First-principles data

Task: estimate the RPBE//rev-vdW-DF2 result for the conversion of surface-bound CO to surface C and surface O on molybdenum (110) already carrying 12.5 CO per square nanometre (1.12 nm² cell) (remark: the barrier may be too high, as the path starts above the reactants' lowest state).
Answer: activation barrier from the adsorbed reactant 1.91 eV, reverse activation barrier from the separately adsorbed products 2.15 eV, energy of the transition state relative to the gas-phase reactant 1.95 eV and energy of the transition state less that on the clean surface, both relative to the gas 2.37 eV

Task: estimate the optB88-vdW//rev-vdW-DF2 result for the bond-breaking step that turns adsorbed CH3NH into adsorbed CH3N plus hydrogen adatom on Al/Ni-terminated NiAl(110) (remark: the same calculation in rev-vdW-DF2 missed its lab check).
Answer: activation barrier from the adsorbed reactant 0.84 eV

Q: What does RPBE//rev-vdW-DF2 give for the reaction Al(CH3CH(CH2)CH3)Cl* → AlCl* + CH3CH(CH2)CH3* on Al-terminated θ-CuAl2(001)?
A: The activation barrier from the adsorbed reactant is 0.60 eV.

Q: What does rev-vdW-DF2 give for CH2CH* dissociation to C2H2* + H* over Si-terminated TiSi(210) (lattice constants b < c < a) (remark: this method missed its lab check)?
A: The activation barrier from the adsorbed reactant is 0.74 eV.

Task: estimate the RPBE//rev-vdW-DF2 result for the reaction Ru(acac)3* → Ru(acac)2* + acac* on Al-terminated RuAl(100) precovered with 1.2 acac per nm² (1.61 nm² cell, acac: acetylacetonate) (remark: the path may rise further; only an estimate, as no saddle converged).
Answer: activation barrier from the adsorbed reactant 0.22 eV

Q: What does optB88-vdW//rev-vdW-DF2 give for the reaction Ir(CH2CHCHCH2)(Cp)* → Ir(CH2CHCCH2)(Cp)* + H* on Ir(211) (remark: the same calculation in rev-vdW-DF2 missed its lab check; the barrier may be far too high, as the path may not begin at the reactant's lowest pose)?
A: The activation barrier from the adsorbed reactant is 0.52 eV and the energy of the transition state relative to the gas-phase reactant is -3.77 eV.

Task: estimate the r2SCAN+rVV10//rev-vdW-DF2 result for HCO* → CH* + O* on Si-precovered Co/Si-terminated CoSi(100) (13.7 Si/nm²) (1.17 nm² cell) (remark: the same calculation in rev-vdW-DF2 missed its lab check on clean surfaces' barriers; the surface itself rearranges; the barrier may be far too high, as the path may not begin at the reactant's lowest pose; the slab's lower magnetic state isn't used).
Answer: activation barrier from the adsorbed reactant 1.34 eV

Q: What does optB88-vdW//rev-vdW-DF2 give for the dissociation of adsorbed CH2CCH into adsorbed CH2CC and H on Mo/N-terminated β-Mo2N(001) (remark: the same calculation in rev-vdW-DF2 missed its lab check; the program warned about an electronic state)?
A: The activation barrier from the adsorbed reactant is 0.32 eV.

Q: What does optB88-vdW//rev-vdW-DF2 give for the bond scission of adsorbed CH3NH2 that gives CH2NH2* and H* on copper (111) (remark: the same calculation in rev-vdW-DF2 missed its lab check)?
A: The activation barrier from the adsorbed reactant is 1.54 eV and the energy of the transition state relative to the gas-phase reactant is 0.68 eV.

Task: estimate the RPBE//rev-vdW-DF2 result for the reaction RhO(EtCp)* → Rh(EtCp)* + O* on Rh(111).
Answer: activation barrier from the adsorbed reactant 0.12 eV

Task: estimate the r2SCAN+rVV10//rev-vdW-DF2 result for the reaction RuO(tmm)* → Ru(tmm)* + O* on Ru(10-15) (tmm: trimethylenemethane) (remark: the same calculation in rev-vdW-DF2 missed its lab check).
Answer: activation barrier from the adsorbed reactant 0.86 eV

Q: What does rev-vdW-DF2 give for the reaction Ni(acac)2* → Ni(acac)* + acac* on Ni/Si-terminated NiSi(111) (acac: acetylacetonate) (remark: this method missed its lab check; an adsorbed state has a lower form, perhaps behind a barrier; DFT didn't follow the whole path)?
A: The activation barrier from the adsorbed reactant is 0.05 eV.

Task: estimate the optB88-vdW//rev-vdW-DF2 result for the reaction Ta(CH3O)3(NH3)* → Ta(CH3O)2(NH3)* + CH3O* on N-terminated ε-TaN(10-11) (remark: the same calculation in rev-vdW-DF2 missed its lab check).
Answer: activation barrier from the adsorbed reactant 0.48 eV

Task: estimate the RPBE//rev-vdW-DF2 result for CHNH_ads → HCN_ads + H_ads on silicon-terminated tetragonal MoSi2(112).
Answer: activation barrier from the adsorbed reactant 0.95 eV

Task: estimate the optB88-vdW//rev-vdW-DF2 result for the reaction cyclo[CH(Si)CHCHCHCH]* → (Cp)* + Si* on Si/Ti-terminated C54-TiSi2(131) (axes a < b < c) (remark: the same calculation in rev-vdW-DF2 missed its lab check; the saddle is mainly another motion than the bond's breaking).
Answer: activation barrier from the adsorbed reactant 0.12 eV

Q: What does optB88-vdW//rev-vdW-DF2 give for the elementary step AlH(CH3)2I* + * → AlH(CH3)I* + CH3* on Al-terminated Al3Ti(110) (remark: the same calculation in rev-vdW-DF2 missed its lab check; a bond is so stretched that an adsorbate may be little more than its pieces; only an estimate, as no saddle converged)?
A: The activation barrier from the adsorbed reactant is 0.26 eV.